Simulation summary

We ran r2SCAN molecular dynamics on the recoil ejection of W from the surface of initially bare W(110), then modified (added H: 7.1 per nm²) (kick along the outward normal to the W atom, which has 10 W-W and 3 W-H bonds to the surface and lies 1.07 Å below the highest atom, 0.85 nm² cell at 0 K, one trajectory after a recoil of 11.34 eV) and found that its magnetisation integrated within the W's atomic spheres at t = 166.67 fs is 4.38 μB, its magnetisation integrated within the W's atomic spheres at t = 216.58 fs is 4.50 μB and its magnetisation integrated within the W's atomic spheres at t = 272.83 fs is 4.53 μB.